Calculated properties

We ran MS-PBEl on the (0001) surface of Mg3Bi2 (space group R-3c) (11.5 Å film) and found that its electron affinity is 4.43 eV.
When a neutral V_Pt center in C15 YbPt2 (24-atom cell, Yb-rich) is calculated with HSE06 (remark: doubtful: it includes the strain energy of another functional's geometry), the formation enthalpy is 0.90 eV.
When HfTiIr2Ni4Ge4 (space group I4mm) is calculated with r²SCAN, the density of states N(E) averaged over approximately E_F ± 0.4 eV is 0.816 states/eV per atom.
We ran HSE06 on Ti2CrMnO8 (space group Cm) and found that its formation enthalpy is -2.43 eV/atom.
When Ti9Ta2Pd16 intermetallic (space group Fmm2) (far pair) is calculated with r²SCAN, the minimum Ta–Ta separation is 3.812 Å.
When a neutral Ge vacancy (next to 1 Ni, 3 Pt and 6 Ti) in Ti4Pt3NiGe4 (space group Amm2) (24-atom cell) is calculated with GGA-PBEsol (remark: doubtful), the net magnetic moment of the simulation cell (spin only) is 0.195 μB and the max. atomic spin moment m_s is 0.034 μB.
We ran HSE06 on a neutral Ba_Zr center in barium zirconium tantalum oxide Ba3Zr2TaO9 (space group P-3m1) (30-atom cell, from the pure elements) (remark: doubtful: it includes the strain energy of another functional's geometry) and found that its formation enthalpy is 2.32 eV.
When a neutral Ge vacancy (site 1 of 2) in Al2Ge2O7 (space group P21/m) (44-atom cell) is calculated with r²SCAN+rVV10, the net magnetic moment of the simulation cell (spin only) is 2 μB and the max. atomic spin moment m_s is 0.761 μB.
We ran PET-OMAD-S+D3(BJ) (machine-learned potential) on the (0 1 0) face of beryllium copper gallium selenide BeCuGaSe3 (space group Cm) (5.7 Å film) and found that its surface energy per unit area is 0.76 J/m2.
We ran optB86b-vdW on MgSc2Au2 (space group P4/mbm) and found that its density of states N(E) averaged over approximately E_F ± 0.2 eV is 0.863 states/eV per atom.
When a sheet of SrPb2O2Cl2 (space group C2/m) (2 layers) is calculated with r²SCAN+rVV10, the ionization energy is 6.28 eV.
When K2NaAg3C6N6 (space group P-31m) is calculated with HSE06, the calculated widest gap in the density of states around E_F is 3.584 eV and the calculated occupied-unoccupied gap is 3.584 eV.